Simulation summary

diamond cubic Si (Fd-3m), Ga on Si's site next to Ga on Si's site, net spin 0 μB at charge 0 and 1 μB at charge -1 by r²SCAN (remark: this method missed its lab check) -> acceptor level (0/−) above Ev 0.27 eV, acceptor level (0/−) below Ec 0.50 eV
pristine CoSi2(111) terminated by a complete Si–Co–Si triple layer, I atom (bonded to Ti, and to Si of the surface) of intact adsorbed TiI4, coverage 0.91 per nm² by PBEsol ΔSCF on r2SCAN+rVV10 geometries (remark: its lab check passed, but had no case like this; partly dissociated, with a bond stretched by over 18%; at best metastable, as a reacted form is lower) -> I 3d5/2 BE (vs. EF, one-point calibration to experiment) 619.46 eV
pristine InP (110) facet, C atom (in C2H5; bonded to 3 H and C) of the adsorbed product of the step ZnEt2 → ZnEt* + Et*, coverage 0.68 per nm² by r2SCAN+rVV10 (remark: the product may have lower forms) -> shortest C–H bond 1.09 Å, maximum C–H bond length 1.10 Å, bond distance R(C–C) 1.52 Å, height z (z = 0 at the top heavy atom of the adsorbate-free surface) 2.2 Å
monolayer ZrS2 supported by a polar CuInP2Se6 monolayer, √3×√3 on 1×1 cells, rotated by 30°, the polar layer strained to fit, the polar layer's dipole away from ZrS2, which lies on its side without the Cu by optB86b-vdW (remark: not checked against measurements) -> computed band gap 0.38 eV
the gas-phase dissociative electron attachment e⁻ + NbCl5(NMe3) → NbCl4(NMe3) + Cl⁻ by B2GP-PLYP-D3(BJ)//ωB97X-D3(BJ) (remark: not checked against measurements) -> Eth (thermochemical, 0 K) -0.64 eV
α-cristobalite SiO2(101) with 4.9 single silanols per nm², band of the Si-O stretch of OH bonded to Si (2 modes per cell) at the reacting site after the step O-HfI3* + NH3 → O-HfI2(NH2)* + HI (earlier: HfI4 binds at O-H and loses I as HI), 1.6 nm² cell by r2SCAN+rVV10 (remark: such values missed their lab check in r2SCAN+rVV10; the product may have lower forms) -> lowest harmonic frequency in the band 969 1/cm, harmonic vibrational frequency of the band's highest mode 981 1/cm
gaseous La(NHMe)3⁺, doublet, rearranged, cation of: tris(methylamido)lanthanum by ωB97X-D3(BJ) -> ZPE 4.300 eV
W(110)-(2×1)-O (θ = 1/2, 3-fold hollow sites), Ru atom (in O2Ru; bonded to 2 O, and to 3 W of the surface) of reacted RuO4 (split into O2Ru (on W) and 2 × O (on W)), coverage 0.88 per nm² by r2SCAN+rVV10 (remark: other products may be lower) -> shortest Ru–O bond 1.96 Å, maximum Ru–O bond length 2.12 Å, shortest Ru–W bond length to the surface 2.36 Å, length of the longest bond from ruthenium to surface tungsten 2.59 Å, height z (z = 0 at the top heavy atom of the adsorbate-free surface) 0.6 Å
amorphous In-Ga-Zn oxide (In:Ga:Zn = 1:2:1), Ga atom (bonded to 4 O at 1.84 to 1.87 Å) (the higher in coupling of 2 such), defect-free, quenched sample 7 by r²SCAN (remark: such values missed their lab check; a learned potential made the glass) -> ⁷¹Ga quadrupole coupling C_Q (eQV_zz/h) 11.3 MHz, ηQ 0.46
monoclinic HfO2, pair made of Nb replacing Hf and In replacing Hf, charge -1, spin 1/2, about C1 symmetry, nucleus: Nb with 7 O at 1.94 to 2.27 Å, part of the defect and with the most spin by DD-PBE0 on HSE06 geometries -> local spin population from Voronoi analysis 0.768 electrons
Co (P6_3/mmc, hexagonal), F–vacancy complex, ferromagnetic, F next to 9 Co, including the vacancy's formation, F taken from HF with release of H2 by PBEsol on rescaled RPBE geometries (remark: not checked against measurements) -> solution energy without ZPE correction 3.73 eV, dissolution energy with RPBE zero-point correction 3.64 eV
CH2CHCH2O adsorbate on Ni(111) by rev-vdW-DF2 -> net adsorbate charge (Bader partitioning of the electron density) -0.72 e, ΔΦ upon adsorption (1 adsorbate per 0.85 nm²) -0.92 eV, upper end of the adsorbate's harmonic vibrational spectrum 3028 1/cm
Ta3N5 (amorphous), reaction Ta-N + HCl → Ta-Cl + H-N of one molecule with one Ta-N bond, at one 2 Å bond picked for a low transition state, with the attacked Ta bonded to 5 N, and the leaving N to 3 Ta at angles of 113° and 137° to the bond by PBE0-D3(BJ) on r2SCAN+rVV10 geometries (remark: a learned potential made the glass; the molecule splits at another bond first; the attacked bond doesn't fully break) -> computed supercell band gap at Γ in the product state 3.04 eV
GaAs(100)-(2×2), ending in As-S pairs, recoil ejection of As from the surface, kick along the outward normal to the As atom, which has 2 As-Ga and 1 As-S bonds to the surface and is outermost, 1.28 nm² cell at 0 K by PBEsol on r2SCAN geometries (remark: not checked against measurements) -> unrelaxed removal energy of neutral As (all atoms fixed) 5.43 eV
amorphous In2O3, In atom (neighbours O at 2.06, 2.08 and 2.14 Å; H at 1.82 Å; nearest metal In at 3.33 Å; 1.82 Å from the defect) at an O vacancy holding two H (charge 0; as two H on metals; the missing O was bonded to 3 In; nearest metals In at 2.2 Å, In at 2.3 Å, In at 2.4 Å, In at 3.2 Å and In at 3.2 Å) by r²SCAN (remark: not checked against measurements; a learned potential made the glass; with the core hole its sign may differ) -> initial-state chemical shift of the In 1s binding energy from its mean in the defect-free film 0.40 eV, initial-state ΔBE(In 1s) vs. the same atom without the defect 0.54 eV
the aqueous cleavage of the Si-N bond of Si(CH3)2(NH2)-NHSiH3 (a cluster model of SiCN) by H2PO4⁻, 3 further explicit waters, etchant at 1 mol/L, associative path by PBE0-D3(BJ)/SMD//B3LYP-D4 (remark: this method missed its lab check; the change with temperature is unreliable; ωB97M-V's Si-N barriers are far below those from measured etch rates) -> per-bond log10 TST rate (rate in s⁻¹) for 1 M etchant at T = 80 °C 4.9, per-bond log10 TST rate (rate in s⁻¹) for 1 M etchant at T = 160 °C 4.6